{"formula": "amorphous HfO₂/amorphous InGa₃Zn₂O₈ heterostructure", "case": "added F atom (bonded to 2 Hf at 2.14 to 2.16 Å with an angle of 100°; 0.5 Å into the amorphous HfO2 from the interface) at an O vacancy with added 2 F (charge 0; 0.2 Å into the amorphous HfO2 from the interface) in a stack", "xc": "HSE06", "remark": "one small model of the interface; includes a wider rearrangement of the stack; a lower structure may be missing", "fluorine partial atomic charge (IAO scheme, ground state) [e]": -0.48}
{"formula": "Al₂O₃ on (0001) Al₀.₂₅Ga₀.₇₅N", "case": "added F atom (bonded to 1 Ga at 1.83 Å and 1 Al at 1.96 Å with an angle of 136°; 0.7 Å into the amorphous Al2O3 from the interface at the Ga face (0001) of Al0.25Ga0.75N) at a Ga dangling bond (backed by three N) with added F (charge 0; 0.2 Å into the Al0.25Ga0.75N from the interface at the Ga face (0001) of Al0.25Ga0.75N) in a stack", "xc": "HSE06", "remark": "one small model of the interface; the glass has partly ordered", "fluorine partial atomic charge (IAO scheme, ground state) [e]": -0.48}